First-principles data

Compound; Space group; System; Method; Result
rhabdophane-type SmPO4; -; temperature: 1200; PET-OMat corrected by r2SCAN, by classical dynamics; mean linear thermal expansion coefficient from 300 to 1200 K by molecular dynamics with a DFT-corrected potential 6.3 10⁻⁶/K
SmAsO4; I41/amd; temperature: 1200; PET-OMat corrected by r2SCAN, by classical dynamics; mean linear thermal expansion coefficient from 300 to 1200 K by molecular dynamics with a DFT-corrected potential 6.2 10⁻⁶/K
GaVO4; #227; temperature: 1200; PET-MAD corrected by r2SCAN, by classical dynamics; mean linear thermal expansion coefficient from 300 to 1200 K by molecular dynamics with a DFT-corrected potential 8.8 10⁻⁶/K
CsAlTiO4; #216; temperature: 1200; PET-MAD corrected by r2SCAN; "mean linear thermal expansion coefficient from 300 to 1200 K by molecular dynamics with a DFT-corrected potential 0.3 10⁻⁶/K; axial CTE anisotropy α_max − α_min (300–1200 K, MD with a DFT-corrected potential) 0.0 10⁻⁶/K; magnitude of the mean CLTE, 300 K to 1200 K 0.3 10⁻⁶/K"